First-principles data

| crystal | case | theory | remark | isotropic part of the zinc-67 hyperfine coupling [MHz] | Zn-67 anisotropic HFCC A_dip (A∥ = A_iso + 2A_dip) [MHz] |
|---|---|---|---|---|---|
| B4 zinc monoxide | Pb atom occupying a Zn lattice site (Pb_Zn), charge +1, spin 1/2, about C3v symmetry, nucleus: Zn with 4 O at 1.97 to 1.98 Å, 5.24 Å from the atom with the most spin | r2SCAN on HSE06 geometries | the isotropic part lacks core polarization | -0.92 | 0.07 |